When CH3CH2I(ads) → CH2CH2I(ads) + H(ads) on Ru(0001) with 1.3 nm⁻² of preadsorbed 2,3-dimethylbutadiene (1.59 nm² cell, dmbd: 2,3-dimethylbutadiene) is calculated with optB88-vdW//rev-vdW-DF2 (remark: the same calculation in rev-vdW-DF2 missed its lab check on clean surfaces' barriers; a reactant or product has no intact minimum; the clean surface's cell may differ in width; the clean surface's value is doubtful; further bonds break past the saddle), the ΔE_TS relative to the clean surface (gas-phase reference for both) is 0.13 eV.